Calculated properties

[DFT-r2SCAN] Zr8C2N (C2/m, No. 12): ρ_calc = 6.35 g/cm^3
[DFT-r2SCAN] Rb3Hg2Cl2F5 (I4/mmm, No. 139): number of 2p electrons per fluorine atom in filled states = 5.8, band center ε_2p − E_VBM of occupied F states = -2.62 eV
[DFT-r2SCAN] YGa2Al (P4/mmm, No. 123): number of 4d electrons per yttrium atom in filled states = 2.6, normalized first moment of the occupied Y 4d projected density of states about E_F = -2.62 eV, number of 4s electrons per gallium atom in filled states = 1.1, normalized first moment of the occupied Ga 4s projected density of states about E_F = -6.28 eV, number of 4p electrons per gallium atom in filled states = 2.0, normalized first moment of the occupied Ga 4p projected density of states about E_F = -3.17 eV
[DFT-r2SCAN] Mn3Ti3S8 (R-3m): bulk modulus K = 79 GPa
[r2SCAN+rVV10] C22H22CoN8O6S2 (P-1, No. 2): spacing between the uppermost valence band and the next one of like spin = 0.08 eV, separation of the valence-band edges of the two spin channels = 0.18 eV
[DFT-r2SCAN] Ba5Pd2Zn5 (C2/m, No. 12): Drude plasma frequency = 2.84 eV, root mean square (RMS) electron velocity on the Fermi surface = 3.85 ×10⁵ m/s, ρλ = 25.5 ×10⁻¹⁶ Ω m², ħω_p,min = 2.61 eV, max. plasma freq. = 2.99 eV, ρλ product along the best axis = 21.9 ×10⁻¹⁶ Ω m²
[DFT-r2SCAN] Mg2PtGa6 (C2/m, No. 12): bandwidth of hyperbolic dispersion = 0.00 eV, average imaginary part of the interband relative permittivity (800–2500 nm) = 54
[DFT-r2SCAN] Sr2AgAu6Ge (C2/m): Drude plasma frequency = 3.76 eV, root mean square (RMS) electron velocity on the Fermi surface = 6.49 ×10⁵ m/s, ρλ = 23.9 ×10⁻¹⁶ Ω m², ħω_p,min = 2.71 eV, max. plasma freq. = 4.46 eV, ρλ product along the best axis = 17.4 ×10⁻¹⁶ Ω m²
[r2SCAN+rVV10] AgMgSnSe4 (Imma, No. 74), recoil-free γ-ray resonance absorption by tin-119: isomer shift at Sn nuclei (CaSnO3 or SnO2 standard) = 1.51 mm/s, tin quadrupole splitting Δ = 0.75 mm/s, principal EFG component V_zz at the Sn site = -8.75 ×10²¹ V/m², asymmetry parameter of the electric field gradient at Sn = 0.49
[DFT-r2SCAN] InGa2Sn3 (Pn-3m): calculated band gap including spin-orbit coupling = 0.00 eV
[DFT-r2SCAN] Hf2ON2 (P1, No. 1): dE_g/dP = -3.6 meV/GPa, calculated slope of E_g versus the natural logarithm of volume = 0.81 eV, calculated change in the smallest direct energy gap per unit volumetric strain = 0.81 eV, bulk modulus (K) = 226 GPa
[DFT-r2SCAN] TlWSbO6 (Ima2, No. 46): energy separation between the two highest valence bands = 0.00 eV